r2SCAN-D4/SMD//B3LYP-D4 gives the cleavage of the Ge-H bond in Ge(GeH3)3-H (Ge cluster model) by aqueous NH2O⁻ (3 further explicit waters, etchant at 1 mol/L, direct path with no adduct) (remark: this method missed its lab check; the change with temperature is unreliable; ωB97M-V's barriers for Ge and SiGe are far above those from measured etch rates) a log10 of the Eyring rate per bond in s⁻¹ (80 °C, 1 mol/L of etchant) of -5.0.
PBE0-D3(BJ)/SMD//B3LYP-D4 gives Si-Si bond breaking in SiF2-Si by HF/H3O⁺ in water, edge site, ten-atom Si cage with H termination, (100)-face cluster model (3 further explicit waters, etchant at 1 mol/L, its parts already together, associative path) (remark: this method missed its lab check; the change with temperature is unreliable; B3LYP-D4 and ωB97M-V disagree, so the saddle may be misplaced) a log10 of the Eyring rate per bond in s⁻¹ (80 °C, 1 mol/L of preassociated etchant) of -4.3.